| Crystal | Symmetry | Case | Theory | Remark | Result |
|---|---|---|---|---|---|
| LaAl2SnSi | Cmcm | - | DFT (PBEsol) | - | mean Sn–neighbor distance (5 nearest neighbors) 2.754 Å |
| Ti2V2GeSi | P4mm | - | r2SCAN+SOC | - | D(E) averaged from about 0.4 eV below to about 0.4 eV above EF 0.553 states/eV per atom |
| Ga3Al3B2P8 | R3m | substitutional Se impurity at the P site (site 1 of 8), 1 in 24 | SCAN+rVV10 | doubtful: the k-mesh, or the interpolation on it, may be too coarse | total magnetization of the cell 0.250 μB; maximum local spin moment 0.038 μB |
| AgTeSe4 | P2/c | - | HISS | - | D(E) averaged from about 0.4 eV below to about 0.4 eV above EF 0.322 states/eV per atom |